Calculated properties

Formula  Space group  Case  Theory  Result
γ-Nb4N3  -  phosphorus-for-nitrogen substitution (P_{N}) (site 2 of 2), substituted fraction x = 1/15  HSE06 hybrid DFT  DOS within ~0.4 eV of EF 0.346 states/eV per atom
Ti-Rh-Al compound TiRh2Al8  Immm, No. 71  -  DFT (PBEsol)  DOS within ~0.4 eV of EF 0.362 states/eV per atom
Ca-Ru-Zn compound Ca2RuZn3  R-3m, No. 166  -  SG4  DOS within ~0.4 eV of EF 0.513 states/eV per atom
Si3C4  Imm2  B substituting for C (site 6 of 8), 12.5% B  GFN1-xTB (tight binding)  DOS within ~0.4 eV of EF 0.068 states/eV per atom
BaAg2BiP  P4/nmm  -  DFT (PBEsol)  DOS within ~0.4 eV of EF 0.249 states/eV per atom
La4Ni3O8  I4/mmm  S substituting for Ni (site 2 of 2), 1 in 6  DFT (PBEsol)  DOS within ~0.4 eV of EF 0.233 states/eV per atom; spin polarization P close to the Fermi level -32.42 %; cell spin magnetic moment 2.182 μB; largest single-site spin moment (m_max) 0.404 μB
Ir-Rh compound Ir3Rh  C2/m, No. 12  neutral iridium monovacancy (V_{Ir}) (site 2 of 3), periodic cell with 32 atoms  HSE06 hybrid DFT  DOS within ~0.4 eV of EF 0.786 states/eV per atom
Ca2Au10AlGa  P-4m2  -  SCAN+rVV10  DOS within ~0.4 eV of EF 0.324 states/eV per atom